r2SCAN run on SnAuEu in Imm2, #44, 151Eu Mössbauer spectrum finished: average Mössbauer isomer shift (IS) referenced to EuF3 = -9.9 mm/s
r2SCAN run on Eu5Sn3S12 in Pmc21, 151Eu Mössbauer spectrum finished: average Mössbauer isomer shift (IS) referenced to EuF3 = -7.6 mm/s
r2SCAN run on NbEu3O6 in P21/c, #14, 151Eu Mössbauer spectrum finished: average Mössbauer isomer shift (IS) referenced to EuF3 = -7.4 mm/s
r2SCAN run on OsEu3O7 in Cmcm, #63, 151Eu Mössbauer spectrum finished: average Mössbauer isomer shift (IS) referenced to EuF3 = -0.3 mm/s
r2SCAN run on Rh2Eu3B2N3 in I4/mmm, #139, 151Eu Mössbauer spectrum finished: average Mössbauer isomer shift (IS) referenced to EuF3 = -4.3 mm/s
r2SCAN run on V4BiEu3O16 in C222, #21, 151Eu Mössbauer spectrum finished: average Mössbauer isomer shift (IS) referenced to EuF3 = 1.5 mm/s
r²SCAN+rVV10 run on C7H13EuN2O12 in P-1, #2, 151Eu Mössbauer spectrum finished: average Mössbauer isomer shift (IS) referenced to EuF3 = 1.3 mm/s
r2SCAN run on Ga2Eu3 in C2/c, #15, 151Eu Mössbauer spectrum finished: average Mössbauer isomer shift (IS) referenced to EuF3 = -6.9 mm/s
r2SCAN run on EuCO3F in C2, #5, 151Eu Mössbauer spectrum finished: average Mössbauer isomer shift (IS) referenced to EuF3 = -1.0 mm/s
r2SCAN run on Al2Eu3Ge4 in C2/m, #12, 151Eu Mössbauer spectrum finished: average Mössbauer isomer shift (IS) referenced to EuF3 = -9.5 mm/s
r2SCAN run on TiEu2O5 in Pnma, #62, 151Eu Mössbauer spectrum finished: average Mössbauer isomer shift (IS) referenced to EuF3 = 1.1 mm/s